compound	space group	case	theory	computed smallest direct gap [eV]
ordered W0.5Mo0.5S0.75Se1.25	#8	+1% (100) biaxial strain	r2SCAN+D3(BJ)	1.354